First-principles data

## aqueous [Sb(SO4)(OH)(H2O)2] complex, seesaw, singlet, ligand bound by 1 sulfuryl O; ligand, in any protonation state: sulfate
ωB97M-V/SMD//B3LYP-D4 with no outer waters results
Wiberg bond order from Sb to the ligand's sulfuryl O: 0.50
bond order between antimony and coordinated OH⁻ from Wiberg analysis: 0.80
WBI_min(Sb–OH2): 0.26
max. WBI(Sb–OH2): 0.43